{"formula": "iron monoxide", "sg": "I4/mmm", "xc": "spin-polarised G₀W₀@HSE06", "HSE06+G0W0 offset of the lowest empty d level above the conduction band minimum [eV]": 1.19}
{"formula": "chalcopyrite-type silver iron disulfide", "xc": "spin-polarised G₀W₀@HSE06", "HSE06+G0W0 offset of the lowest empty d level above the conduction band minimum [eV]": 0.00}
{"formula": "tetragonal spinel V2MnO4", "sg": "I41/a", "case": "start: HSE06", "xc": "spin-polarised G₀W₀@HSE06", "HSE06+G0W0 offset of the lowest empty d level above the conduction band minimum [eV]": 0.00}
{"formula": "CrSrF4", "sg": "I4/mcm", "xc": "spin-polarised G₀W₀@HSE06", "HSE06+G0W0 offset of the lowest empty d level above the conduction band minimum [eV]": 1.29}